Formula	Symmetry	Method	Remark	Energy of mixing ΔE_mix (reference states: SrPbSSe and SrPbSTe, both in space group R3m) [meV/atom]
Sr₄Pb₄S₄Te₃Se	#160	HSE06	-	8.333
Sr₂Pb₂S₂TeSe	#6	WC	doubtful: it includes the strain energy of another functional's geometry	12.22